DFT results

* a-SiO₂ (4.1 OH/nm²), C atom (in C2H5; bonded to 2 H and C, and to Si of the surface) of reacted AlEt3 (split into C4H10Al (on O) and C2H5 (on Si)), coverage 0.69 × 10¹⁴ cm⁻²: HSE06 ΔSCF on r²SCAN+rVV10 geometries (remark: its lab check passed, but had no case like this; one small patch, and a learned potential made the glass; the surface is metastable, as it has a lower form; other products may be lower) C 1s core ionization energy (relative to the vacuum level of the surface with no adsorbate, calibrated using one experimental peak) 290.05 eV